Simulation summary

At the LAK + Boltzmann transport with a constant mean free path level, hafnium diantimonide [P4/nmm] (cell and coordinates from the r²SCAN meta-GGA) (remark: the same calculation in r2SCAN missed its lab check; may not be converged; so anisotropic that a polycrystal's value can lie far from the mean) shows a low-field ordinary Hall constant at 295 K for a field applied along the a direction (positive if hole-like) of 4.59 ×10⁻¹⁰ m³/C, a low-field ordinary Hall coeff. (295 K, B ∥ c, n-type negative) of 2.55 ×10⁻¹⁰ m³/C and a direction-averaged ordinary low-field Hall coefficient R<sub>H</sub> at 295 K (negative for electrons) of 3.91 ×10⁻¹⁰ m³/C.

At the LC-ωPBE-D3(BJ)/SMD//B3LYP-D4 with no outer waters level, the aqueous conversion of [Te(C3H2O4)(OH)5]⁻ (octahedral, singlet, ligand bound by 1 carboxyl O) to [TeO(C3H2O4)(OH)3]⁻ (octahedral, singlet, ligand bound by 2 carboxyl O) (balanced by liquid water; ligand, in any protonation state: malonate) (remark: not checked against measurements) shows a standard Gibbs energy difference (products − reactants) at 25 °C of 8.3 kJ/mol.

At the r2SCAN level, a Ga atom (bonded to 4 O; 3.27 Å from the defect) at an O vacancy holding one H (charge -1; as H on metal; the missing O was bonded to 1 Ga and 2 Zn; nearest metals Zn at 1.3 Å, Zn at 1.6 Å, Ga at 1.7 Å, In at 3.1 Å and Zn at 3.5 Å) in amorphous InGaZnO4 of low density (5.24 g/cm³) (remark: such values missed their lab check; a learned potential made the glass; metals trap two of the electrons, and in HSE06 such forms are almost never as stable as charge +1) shows a ⁷¹Ga C_Q of 16.6 MHz and an EFG tensor asymmetry of 0.69.

At the r2SCAN+rVV10 level, the reaction Si-O + NH3 → Si-NH2 + H-O of one molecule with one Si-O bond in amorphous phosphosilicate with a 1:8 phosphorus-to-silicon atom ratio (represented by Si<sub>32</sub>P<sub>4</sub>O<sub>74</sub>) (one 1.65 Å bond chosen for a low-energy saddle point, first coordination shell 4 O around the attacked Si and 1 P + 1 Si around the leaving O, whose bond angle is 153°) (remark: not checked against measurements; the glass is a bond-switching model) shows a relative energy ΔE of the reactant complex (free gas + empty glass = 0) of -0.61 eV.

According to HSE06 on r2SCAN geometries, an H atom (neighbours In at 1.85 Å (which has 5 O), In at 1.93 Å (4 O); nearest O at 2.67 and 2.91 Å) at an O vacancy holding one H (charge -1; as H on metal; the missing O was bonded to 4 In; nearest metals In at 1.9 Å, In at 2.0 Å, In at 2.3 Å, In at 2.3 Å and Ga at 3.5 Å) in amorphous mixed oxide of indium, gallium and zinc in the atomic proportions 3:1:2 (remark: such values missed their lab check, which had only other elements; a learned potential made the glass; metals trap two of the electrons, and in HSE06 such forms are almost never as stable as charge +1) has a NQCC C_Q for ²H of 0.066 MHz and an EFG tensor asymmetry of 0.14.

According to r2SCAN on r2SCAN+rVV10 geometries, a Hf atom (in C6H17HfN2O; bonded to 2 N and O, and to 2 O of the surface) of the adsorbed product of the step O-Hf(NEtMe)3* + H2O → O-Hf(NEtMe)2(OH)* + HNEtMe (earlier: Hf(NEtMe)4 binds at O-H and loses NEtMe as HNEtMe) on hydroxylated monoclinic HfO2(-111), with 2.3 terminal OH and 2.3 bridging OH per nm² (coverage 0.76 per nm²) (remark: the product may have lower forms) has an atoms-in-molecules (AIM) charge on Hf in the ground state of 2.46 e, a QTAIM charge of Hf in the presence of the core hole, including the hole's charge of 2.53 e and a gain in QTAIM electron population of the adsorbate due to the core hole (exaggerates the charge transfer) of 0.39.

According to RPBE on rescaled rev-vdW-DF2 geometries, one As atom filling a single Si vacancy in the top atomic layer of the Si-terminated (011) facet of PtSi (cell edges b₀ < a₀ < c₀) (remark: the same calculation in rev-vdW-DF2 missed its lab check on pure metals) has a substitution energy of As for Si (As referenced to gas-phase AsH<sub>3</sub> minus 3/2 H<sub>2</sub>, Si to solid Si) of -0.65 eV and an E<sub>segr</sub> from a like site at 5.1 Å depth to this site (negative if exothermic) of -1.44 eV.

At the PBEsol level, the polar Pca2₁ phase of ZrO<sub>2</sub> with 12.5 cat.% Al and 12.5 cat.% Nb (at zero stress, single quasirandom Zr<sub>24</sub>Al<sub>4</sub>Nb<sub>4</sub>O<sub>64</sub> supercell without domain walls, tensor axes: 1 long axis, 3 along P (P = 0 in fluorite)) (remark: not checked against measurements) shows an elastic stiffness C<sub>44</sub> of 66 GPa, an elastic stiffness C<sub>55</sub> of 47 GPa and an elastic stiffness C<sub>66</sub> of 85 GPa.

According to r2SCAN, an O atom (bonded to 2 Ga and 1 Zn; 3.41 Å from the defect) at an O vacancy (charge +2; the missing O was bonded to 3 Ga; nearest metals Ga at 2.2 Å, Ga at 2.2 Å, Ga at 2.8 Å, Ga at 3.3 Å and Zn at 3.4 Å) in amorphous oxide of Ga and Zn in the atomic ratio 2:1 (remark: such values missed their lab check; a learned potential made the glass; includes a lasting rearrangement of the glass) has a ¹⁷O quadrupolar coupling constant C_Q of 5.83 MHz and an EFG tensor asymmetry of 0.41.

At the HSE06 on r2SCAN geometries level, a Zn atom (bonded to 4 O at 1.92 to 2.03 Å) in amorphous mixed oxide of indium, gallium and zinc in the atomic proportions 4:2:3 (melt-quench model no. 2, without defects) (remark: such values missed their lab check; a learned potential made the glass) shows a ⁶⁷Zn quadrupolar coupling constant C_Q of 17.6 MHz.

At the r2SCAN+rVV10 level, B<sub>2</sub>H<sub>6</sub> on a distorted clean cubic TaN(100) surface (intact molecule, surface coverage 0.65 nm^-2) (remark: the thin slab distorts; the surface is metastable, as it has a lower form; at best metastable, as a reacted form is lower in r2SCAN+rVV10) shows an E<sub>def</sub>,surf of 0.10 eV, a molecular deformation energy on adsorption of 0.06 eV, an interaction energy of adsorbate and substrate frozen in their adsorbed geometries of -0.83 eV and a dispersion component of the adsorption energy from the nonlocal correlation functional of -0.29 eV.

At the ωB97M-V//ωB97X-D3(BJ) level, the gas-phase dissociative ionization e⁻ + PhNHMe → C6H6N (SMILES [NH]c1ccccc1) + CH3⁺ + 2 e⁻ (parent molecule: N-methylaniline) shows an E<sub>th</sub> (thermochemical, 0 K) of 12.85 eV.

According to DD-PBE0 + transition-state theory with r2SCAN prefactors, H interstitial in 2:1:1 (In:Ga:Zn) amorphous In-Ga-Zn oxide (S6 (171-atom structural model)) (remark: a learned potential made the glass; the activation energy is too high, to judge by measurements) has a log10 of the defect diffusion coefficient in cm²/s for charge state +1 at 100 °C of -17.6, a log10 of the defect diffusion coefficient in cm²/s for charge state +1 at 200 °C of -14.1, a log10 of the defect diffusion coefficient in cm²/s for charge state +1 at 300 °C of -11.9 and a log10 of the defect diffusion coefficient in cm²/s for charge state +1 at 400 °C of -10.4.

According to harmonic transition-state theory on RPBE//rev-vdW-DF2, the reaction CH3C(CH)CHC(CH2)CH2* → CH3C(C)CHC(CH2)CH2* + H* on Ru(10-15) has a log10 of the forward rate constant in s⁻¹ at 200 °C of 9.1, a log10 of the forward rate constant in s⁻¹ at 300 °C of 9.9, a log10 of the forward rate constant in s⁻¹ at 400 °C of 10.4 and a log10 of the reverse reaction rate per site in s⁻¹ at unit coverages and 300 °C of 4.5.

At the ωB97M-V/SMD//B3LYP-D4 level, the first intermediate in the aqueous oxidation of the Si-Ge bond of Si(SiH3)2(OH)-GeH3 (a cluster model of SiGe) by H2O2 (3 further explicit waters, etchant at 1 mol/L, multistep oxidation; at this point: adduct) shows a Si-Ge WBO (bond to leaving group) of 0.72, an intrinsic atomic orbital (IAO) charge on the Si center of 0.73 e and a net atomic charge of the leaving Ge from IAO population analysis of -0.02 e.

At the PBEsol + Boltzmann transport with a constant relaxation time level, Hf3Si2 [P4/mbm] (r2SCAN structure) (remark: the same calculation in r2SCAN missed its lab check on Hall coefficients for a constant mean free path; a component's sign depends on the scattering that is assumed) shows a low-field ordinary Hall constant at 295 K for a field applied along the a direction (positive if hole-like) of 0.177 ×10⁻¹⁰ m³/C, a low-field ordinary Hall coeff. (295 K, B ∥ c, n-type negative) of 1.73 ×10⁻¹⁰ m³/C and a direction-averaged ordinary low-field Hall coefficient R<sub>H</sub> at 295 K (negative for electrons) of 0.694 ×10⁻¹⁰ m³/C.